Pt7ZnGe2 [I4/mmm]
functional: r2SCAN
total magnetic moment per atom: 0.0 μ_B/atom

InSbSe [Pm, No. 6]
functional: a fit to the RPA's screening (on r2SCAN's bands)
screening parameter: 1.12 Å⁻¹

(10-10) Be surface [P6_3/mmc, No. 194]
functional: r2SCAN
non-dissociative H2O adsorption energy with the r2SCAN functional: -0.53 eV

CaPdAs [Pnma, No. 62]
functional: r2SCAN
density: 6.22 g/cm³
energy relative to the most stable decomposition products: 13 meV atom⁻¹
cohesive energy of the solid: 4.06 eV per atom
N(E_F): 0.47 per eV per atom

LuBi2O4Br [P4/mmm, No. 123]
functional: r2SCAN
shear modulus μ: 43 GPa
Young's modulus: 110 GPa

Bi4CdSe7 [P-3m1, No. 164]
functional: HSE06
calculated min. direct gap: 0.86 eV

ordered MoTe0.5Se1.5 [P3m1, No. 156]
functional: r2SCAN+rVV10
average volume per atom: 22 Å³ per atom

(211) SrMg8Al4 surface [I4/mmm, No. 139]
functional: r2SCAN
surface energy per unit area: 0.8 J m⁻²

TbHfN2 [R-3m]
functional: r2SCAN
B_0: 226 GPa

Dy2MgZrO6 [P21/c]
functional: r2SCAN
density: 7.33 g/cm³
energy relative to the most stable decomposition products: 48 meV atom⁻¹

2H-MoS2 [P6_3/mmc, No. 194], Cl_i defect
functional: the study of a defect in HSE06 (with r2SCAN+rVV10's lattice and size correction)
HSE06 acceptor ionisation energy of the defect, measured from the top of the valence band: 0.57 eV
HSE06 depth of the defect's deepest level from the nearer band edge: 0.57 eV

Fe3Ir8 [C2/m, No. 12]
functional: r2SCAN
B_0: 303 GPa

(130) AgCu7Ga8O16 surface [C2/m, No. 12]
functional: r2SCAN
surface energy per unit area: 1.0 J m⁻²

ordered GaSb0.75As0.25 [P-43m, No. 215]
functional: HSE06
calculated min. direct gap: 0.71 eV
measured: GaSb0.75As0.25 (alloy, F-43m): band gap 0.68 eV (polycrystal, 300 K, optical)

Ru3Rh13 [Amm2, No. 38]
functional: r2SCAN
total magnetic moment per atom: 0.0 μ_B/atom

(11-21) ScAl2B6 surface [P6/mmm, No. 191]
functional: r2SCAN+rVV10
vacuum work function: 4.2 eV

Te4O9 [R-3, No. 148]
functional: HSE06
calculated min. direct gap: 3.76 eV
calculated E_gap with SO coupling: 3.56 eV

C6Te2F12 [P2_1/c, No. 14]
functional: r2SCAN+rVV10
density: 3.37 g/cm³
energy relative to the most stable decomposition products: 325 meV atom⁻¹
cohesive energy of the solid: 4.42 eV per atom

La4Ir6O19 [I23, No. 197], neutral V_O defect
functional: r2SCAN
vacancy-induced Δμ_tot: -2 Bohr magnetons

(100) MgCr2O4 surface [Fd-3m, No. 227]
functional: RPBE
COOH adsorption energy (RPBE): -0.08 eV
HCOO adsorption energy (RPBE): -1.39 eV
DFT-RPBE adsorption energy of COOH relative to that of HCOO: 1.319 eV

Sr2Ti3O8 [C2/m, No. 12]
functional: HSE06
calculated min. direct gap: 4.71 eV
calculated E_gap with SO coupling: 4.55 eV
density: 4.31 g/cm³
energy relative to the most stable decomposition products: 29 meV atom⁻¹

NaSn3As3 [Pmc21]
functional: r2SCAN+rVV10
density: 5.06 g/cm³
energy relative to the most stable decomposition products: 0 meV atom⁻¹
cohesive energy of the solid: 3.22 eV per atom

(101) BaSe2S surface [P-42_1m, No. 113]
functional: r2SCAN
surface energy per unit area: 0.3 J m⁻²

Li5Sr3Cd2 [Cmmm, No. 65]
functional: r2SCAN+rVV10
shear modulus μ: 8 GPa
Young's modulus: 21 GPa

Ba3Rh4Ge16 [I4/mmm]
functional: r2SCAN+rVV10
B_0: 90 GPa

ZnAl10O16 [Cm], neutral O vacancy, O-rich
functional: r2SCAN
defect formation enthalpy ΔH_f: 5.4 eV

Sr3GeN3 [R-3, No. 148]
functional: HSE06
calculated min. direct gap: 1.17 eV
calculated E_gap with SO coupling: 0.79 eV

InSiS3 [P-31m, No. 162]
functional: HSE06 with spin-orbit coupling
calculated E_g: 2.1 eV

UNi2Si2 [I4/mmm, No. 139]
functional: r2SCAN
max. atomic moment: 2.13 Bohr magnetons
saturation magnetisation μ_0M_s: 0.00 T
abs(P(E_F)): 0.00 %
energy by which FM order is favored over the best competing order: -102 meV per magnetic atom

Na3MoN3 [Cc, No. 9]
functional: r2SCAN
shear modulus μ: 30 GPa
Young's modulus: 76 GPa

luzonite-type In0.25Ga0.75P
functional: HSE06
calculated min. direct gap: 2.04 eV
calculated E_gap with SO coupling: 2.00 eV
density: 4.30 g/cm³
energy relative to the most stable decomposition products: 24 meV atom⁻¹

In2TeO6 [P42/mnm]
functional: r2SCAN
shear modulus μ: 79 GPa
Young's modulus: 208 GPa